tetragonal MgZnSe2 in P-4m2, Si dopant on a Se site (SiSe), ordered alloy | HSE06 (remark: this charge state isn't settled) | nearest-neighbour Si–Se distance, charge state +4: 2.37 Å | off-centre displacement of the Si atom at charge +4: 2.31 Å | nearest-neighbour Si–Zn distance, charge state +2: 2.31 Å | off-centre displacement of the Si atom at charge +2: 1.96 Å | nearest-neighbour Si–Zn distance, charge state 0: 2.39 Å | off-centre displacement of the Si atom at charge 0: 0.20 Å